BaInO$_6$SrTa (F-43m) was studied in SevenNet-l3i5 (machine-learned potential), where its lowest optical phonon at the zone centre (negative if imaginary) equals -123.4 cm⁻¹. wurtzite beryllia (+0.8% (10-10) biaxial strain) was studied in MACE-MPA-0 (machine-learned potential), where its lowest optical phonon at the zone centre (negative if imaginary) equals 302.7 cm⁻¹. Within EAM (force field), W3Mo5 (Cmm2) is found to have a lowest optical phonon at the zone centre (negative if imaginary) of 49.56 cm⁻¹. Within GFN1-xTB (tight binding), Ga$_2$InP$_3$ (C222) is found to have a lowest optical phonon at the zone centre (negative if imaginary) of 66.71 cm⁻¹. thallous chloride (TlCl) (Fm-3m) (+0.75% uniaxial strain parallel to [001]) was studied in GGA-PBE, where its lowest optical phonon at the zone centre (negative if imaginary) equals 55.42 cm⁻¹ and its mean electronic relative permittivity equals 4.026. Measurements on unstrained TlCl (Pm-3m) find an electronic permittivity of 5 (square of refractive index, labelled sodium D line). Co$_4$Fe$_3$Pd$_4$Pt (Pmm2) was studied in EAM (force field), where its lowest optical phonon at the zone centre (negative if imaginary) equals 77.45 cm⁻¹. Within PET-OMat-S (machine-learned potential), AlGa$_2$InSb$_4$ (Pmm2) (pressurized to 6 GPa) is found to have a lowest optical phonon at the zone centre (negative if imaginary) of 25.85 cm⁻¹. Within GGA-PBEsol, Cu$_2$Si$_2$Th (I4/mmm) is found to have a lowest optical phonon at the zone centre (negative if imaginary) of 69.52 cm⁻¹. Within GGA-PBEsol, cubic PbTiO3 (Pm-3m) is found to have a lowest optical phonon at the zone centre (negative if imaginary) of -147.0 cm⁻¹ and a mean electronic relative permittivity of 8.635. Measurements on PbTiO3 (P4mm) find an electronic permittivity of 6.25. Within PET-OMat-S (machine-learned potential), AlGaInSb$_3$ (P3m1) (+0.5% (0001) biaxial strain) is found to have a lowest optical phonon at the zone centre (negative if imaginary) of 33.41 cm⁻¹. Within PET-MAD-S 1.6 (machine-learned potential), W2Mo (P-3m1) is found to have a lowest optical phonon at the zone centre (negative if imaginary) of 159.7 cm⁻¹. CdTe$_2$Zn (R3m) (-2.4% (0001) biaxial strain) was studied in GGA-PBE, where its lowest optical phonon at the zone centre (negative if imaginary) equals 31.47 cm⁻¹. Within PET-OMat-S (machine-learned potential), CN$_5$Nb$_5$Ti (P4mm) is found to have a lowest optical phonon at the zone centre (negative if imaginary) of 49.88 cm⁻¹. Within MACE-MPA-0 (machine-learned potential), C$_8$Nb$_3$Ta$_5$ (R-3m) is found to have a lowest optical phonon at the zone centre (negative if imaginary) of 61.34 cm⁻¹. Within PET-OMat-S (machine-learned potential), Fe2SeS (P-6m2) (on the lattice of Ti2SeS) is found to have a lowest optical phonon at the zone centre (negative if imaginary) of 93.59 cm⁻¹. Within GFN1-xTB (tight binding), In5P4As (R3m) is found to have a lowest optical phonon at the zone centre (negative if imaginary) of 26.01 cm⁻¹. N$_2$NbV (P3m1) was studied in PET-OMAD-S (machine-learned potential), where its lowest optical phonon at the zone centre (negative if imaginary) equals 108.9 cm⁻¹. Within GGA-PBEsol, cubic lithium bismuthide (Fm-3m) is found to have a lowest optical phonon at the zone centre (negative if imaginary) of 167.9 cm⁻¹. Within r²SCAN, LaB2 (I4/mmm) is found to have a lowest optical phonon at the zone centre (negative if imaginary) of 124.2 cm⁻¹. Within GGA-PBEsol, β-tin (I4$_1$/amd) is found to have a lowest optical phonon at the zone centre (negative if imaginary) of 45.10 cm⁻¹. Within Stillinger-Weber (force field), a sheet of MoSSe (-2% biaxial strain in its plane) is found to have a lowest optical phonon at the zone centre (negative if imaginary) of 202.3 cm⁻¹. Within DFT-LDA, potassium tantalum oxide (KTaO$_3$) (Pm-3m) is found to have a lowest optical phonon at the zone centre (negative if imaginary) of 114.8 cm⁻¹, a mean electronic relative permittivity of 5.471, a long-wavelength refractive index (mean over directions) of 2.339 and a birefringence (extraordinary less ordinary index) of 0.000. Experimentally, it has an electronic permittivity of 4.592 and a refractive index of 2.24 (cubic perovskite, at 633 nm, 298 K). Within PET-MAD-S 1.6 (machine-learned potential), LiPSe$_4$Zn (I-4) (lattice fixed to that of LiZnPS$_4$) is found to have a lowest optical phonon at the zone centre (negative if imaginary) of 64.41 cm⁻¹. Within GGA-PBEsol, lithium zirconium nitride (Li$_2$ZrN$_2$) (P-3m1) is found to have a lowest optical phonon at the zone centre (negative if imaginary) of 213.3 cm⁻¹ and a mean electronic relative permittivity of 7.718.